Pd3Pt in R-3m, No. 166 was studied in DFT (PBEsol), where its volume equals 14.7 Å³/atom.

Within DFT (PBEsol), As2Ga6P3Sb in P-4m2, No. 115 is found to have a volume of 22.2 Å³/atom.

Within HSE06+D3, Cl6Cu2Te in R-3, No. 148 (remark: without LO-TO splitting) is found to have a highest-frequency Γ mode without LO–TO splitting of 285 cm^-1.

Within r2SCAN meta-GGA, titanite-type CaGe2O5 in C2/c, No. 15 (-3% uniaxial strain along [010], other dimensions held) (remark: without LO-TO splitting) is found to have a highest-frequency Γ mode without LO–TO splitting of 906 cm^-1.

Within mBEEF, AgCu4Li5 in Cmmm, No. 65 is found to have a density of states N(E) averaged over approximately E_F ± 0.2 eV of 0.304 states/eV per atom.

Within MACE-MPA-0 (machine-learned potential), GaNiRhZr in F-43m, No. 216 is found to have an E_f of -0.65 eV per atom.

BeO2 in Pa-3, No. 205 was studied in r2SCAN meta-GGA, where its volume equals 6.5 Å³/atom.

Within HSE06+D3, Al2TeSe in P-6m2 is found to have a volume of 28.4 Å³/atom.

AsBi4Ga2In3 in Imm2, No. 44 was studied in HSE06 hybrid DFT (remark: doubtful: it includes the strain energy of another functional's geometry), where its E_f equals -0.09 eV per atom.

Within r2SCAN+D4, AlBiO6Zn2 in R3, No. 146 (remark: doubtful: it includes the strain energy of another functional's geometry) is found to have an E_f of -1.81 eV per atom.

Within r2SCAN meta-GGA, AlCu6Ga in P-6m2, No. 187 is found to have an E_f of -0.15 eV per atom.

Within DFT (PBEsol), Ca2AuAg in P4/mmm is found to have a volume of 23.3 Å³/atom.

Within DFT (PBEsol), C3GeSi4 in I-42m, No. 121 (remark: without LO-TO splitting) is found to have a highest-frequency Γ mode without LO–TO splitting of 736 cm^-1.

Within PET-OMat-S (machine-learned potential), Co2FeMn3Ni2 in C222, No. 21 is found to have an E_f of 0.02 eV per atom.

GeMgO3 in P2_1/m, No. 11 was studied in rev-vdW-DF2, where its CBM effective mass equals 0.37 m_0.

AgCdZn in P-6m2, No. 187 was studied in DFT (PBEsol), where its bulk modulus equals 93 GPa.

CdHgSTe in Pmm2 (-0.8% biaxial strain in the (001) plane) was studied in PET-MAD-S 1.6 (machine-learned potential), where its volume equals 30.1 Å³/atom.

Within HSE06 hybrid DFT, Mg2Zn3Se3Te2 in Cm is found to have a calculated bandgap of 2.36 eV.

Within PET-OMAD-S (machine-learned potential), Ca2PtSn in P4/mmm, No. 123 is found to have a lowest optical-branch frequency at the BZ center (negative for an imaginary mode) of 68.81 cm^-1.

Within DFT (PBEsol), Cu2SnTe3 in Imm2, No. 44 (+0.8% biaxial strain in the (001) plane) is found to have a density of states N(E) averaged over approximately E_F ± 0.2 eV of 0.151 states/eV per atom, an energy difference ΔE with respect to the unstrained lattice of 0.668 meV per atom and a mean in-plane stress (negative in compression) of 0.473 GPa.

Within r2SCAN+D4, NaCuC2 in P4/mmm (+1% uniaxial strain along [100], other dimensions held) (remark: without LO-TO splitting) is found to have a highest-frequency Γ mode without LO–TO splitting of 2003 cm^-1.

CaHfN2 in R-3m, No. 166 was studied in PET-OMat-S (machine-learned potential), where its volume equals 16.2 Å³/atom.

Be2Sn2P3Sb in C2 (on the lattice of Be2Sn2P3As) was studied in HSE06 hybrid DFT, where its calculated bandgap equals 0.82 eV.

Within DFT-LDA, HfIr2Mg in Fm-3m, No. 225 (on the lattice of MgTiIr2) is found to have a density of states N(E) averaged over approximately E_F ± 0.2 eV of 0.079 states/eV per atom.

Within GFN1-xTB (tight binding), GeSi7 in Cm, No. 8 (-0.8% biaxial strain in the (001) plane) is found to have a lowest optical-branch frequency at the BZ center (negative for an imaginary mode) of 79.57 cm^-1.

BaCaPbBi in Pmmm was studied in rev-vdW-DF2, where its density of states N(E) averaged over approximately E_F ± 0.2 eV equals 0.539 states/eV per atom and its avg. Fermi velocity v_F equals 7.406 10⁵ m/s.

SnTi2 in P6_3/mmc, No. 194 (+3% biaxial strain in the (0001) plane, other dimensions held) was studied in PET-OMat-S (machine-learned potential) (remark: without LO-TO splitting), where its highest-frequency Γ mode without LO–TO splitting equals 268 cm^-1.

Within HSE06 hybrid DFT, Zn4SeSPo2 in I-4 (+3% uniaxial strain along [110]) is found to have a calculated bandgap of 1.14 eV.

Tb2B in R-3m was studied in r2SCAN meta-GGA, where its magnetic moment equals 4.49 μB/atom.

Within HSE06 hybrid DFT, GeSi2Sn in Pmm2, No. 25 is found to have an E_f of 0.11 eV per atom.

Al2Pt4ScY in P-6m2, No. 187 was studied in DFT (PBEsol), where its lowest optical-branch frequency at the BZ center (negative for an imaginary mode) equals 63.74 cm^-1, its phonon contribution to the basal-plane electrical resistivity at 300 K equals 16.31 μΩ cm, its c-axis electron-phonon resistivity at 300 K equals 28.54 μΩ cm, its electron-phonon interaction constant lambda equals 0.340 and its electronic MFP λ_e (T = 300 K) equals 8.273 nm.

Within AM05, AsCaNi4P2 in P4/mmm, No. 123 is found to have a density of states N(E) averaged over approximately E_F ± 0.2 eV of 0.607 states/eV per atom.